Computed values

wurtzite aluminum nitride (#186), yttrium–zirconium defect pair (YAl–ZrAl), charge -1, spin 1, about Cs symmetry, nucleus: Al with 4 N at 1.86 to 1.89 Å, 2.91 Å from the atom with the most spin, mean of 2 alike by PBEsol on HSE06 geometries (remark: sensitive to the k-mesh; the isotropic part lacks core polarization) -> isotropic ²⁷Al hyperfine coupling a 5.31 MHz, axial ²⁷Al hyperfine coupling b (A∥ = a + 2b) 0.96 MHz
θ-Al2O3 (C2/m), F on O's site next to Mg on Al's site, charge -1, spin 1/2, on the O site with 3 Al at a mean 1.83 Å and the Al site with 6 O at a mean 1.93 Å, about C1 symmetry, nucleus: Al with 4 O at 1.74 to 1.84 Å, 2.63 Å from the atom with the most spin by PBEsol on HSE06 geometries (remark: this charge is never the stable one; the isotropic part lacks core polarization) -> isotropic ²⁷Al hyperfine coupling a 153 MHz, axial ²⁷Al hyperfine coupling b (A∥ = a + 2b) 10.6 MHz
4H-SiC (P63mc), Al on Si's site next to Cl on C's site, 4H polytype, charge +1, spin 1/2, on the hexagonal site of C and the hexagonal site of Si, about Cs symmetry, nucleus: Al with 3 C at 1.91 Å and 1 Cl at 2.30 Å, part of the defect, 3.88 Å from the atom with the most spin by HSE06 hybrid DFT (remark: the isotropic part lacks core polarization) -> isotropic ²⁷Al hyperfine coupling a 0.72 MHz, axial ²⁷Al hyperfine coupling b (A∥ = a + 2b) 0.11 MHz
wurtzite gallium nitride (#186), aluminum–boron defect pair (AlGa–BGa), charge +1, spin 1/2, about Cs symmetry, nucleus: Al with 4 N at 1.88 to 1.89 Å, part of the defect, 1.89 Å from the atom with the most spin by PBEsol on HSE06 geometries (remark: the isotropic part lacks core polarization) -> isotropic ²⁷Al hyperfine coupling a -21.4 MHz, axial ²⁷Al hyperfine coupling b (A∥ = a + 2b) 0.79 MHz